Computed values

Crystal; Case; Functional; Remark; Result
Pt adatom on free-standing 1H-MoS2 monolayer with a MoS_6 vacancy, one Mo removed with all six nearest S; at its final position after adsorption; r2SCAN+rVV10; this method missed its lab check; atom-to-midplane distance of the sheet 0.00 Å
one Cs atom on free-standing pristine monolayer 1H-WS2; at its deepest site; r2SCAN+rVV10; -; "atom-to-midplane distance of the sheet 4.41 Å; net atomic charge of Cs from Bader analysis 0.91 e; minimum Cs–S separation 3.41 Å"
In adatom on free-standing 1H-MoS2 monolayer with a Mo monovacancy; at the first-order saddle point of the penetration path; r2SCAN+rVV10; -; "atom-to-midplane distance of the sheet 2.96 Å; net atomic charge of In from Bader analysis 0.83 e; Hirshfeld spin moment of In 0.11 μB; total magnetization 1 μB; minimum In–S separation 2.57 Å; distortion energy of the sheet 0.59 eV"
single Ga atom on freestanding pristine monolayer 1T-TiS2; at its final position after adsorption; r2SCAN+rVV10; this method missed its lab check; atom-to-midplane distance of the sheet 3.14 Å
single Ru atom on freestanding pristine monolayer 1H-MoTe2; at the first-order saddle point of the penetration path; r2SCAN+rVV10; -; "atom-to-midplane distance of the sheet 2.21 Å; net atomic charge of Ru from Bader analysis -0.23 e; Hirshfeld spin moment of Ru 0.97 μB; total magnetization 2 μB; minimum Ru–Mo separation 2.33 Å; minimum Ru–Te separation 2.48 Å"
Li adatom on a free-standing 1H-NbS2 monolayer with a V_S2 column vacancy (top and bottom S of the same column missing); at its final position after adsorption; rev-vdW-DF2; the same calculation in r2SCAN+rVV10 missed its lab check; atom-to-midplane distance of the sheet 3.01 Å
single Ca atom on freestanding graphene with a H-terminated four-atom hole (one C and its three neighbours), one H on each of 6 rim atoms; at its final position after adsorption; r2SCAN+rVV10; this method missed its lab check; atom-to-midplane distance of the sheet 0.79 Å
single Ti atom on freestanding pristine monolayer 1T-PtS2; at its final position after adsorption; r2SCAN+rVV10; this method missed its lab check; atom-to-midplane distance of the sheet 1.22 Å